- LuAu3Ga2O6 (space group P63/mcm): HSE06 hybrid DFT calculated band gap 1.76 eV
- Zr8Ir5Ag3Sn6Sb2 (space group I-43m): HSEsol calculated band gap 1.06 eV
- ScTi4C5 (space group I4/m): r2SCAN meta-GGA calculated band gap 0.00 eV
- SnGe2O6 (space group C2/c): HSE06 hybrid DFT calculated band gap 4.22 eV
- InGaF6 (space group R-3): DD-r²SCANH with spin-orbit coupling calculated band gap 10.56 eV
- Gd7ScW12O48 (space group R3): HSE06 hybrid DFT calculated band gap 6.19 eV
- RbCrTiV2O8 (space group P-1): r²SCAN+U calculated band gap 1.17 eV
- Th2Ge2NbN7 (space group P-421m): HSE06 hybrid DFT calculated band gap 3.60 eV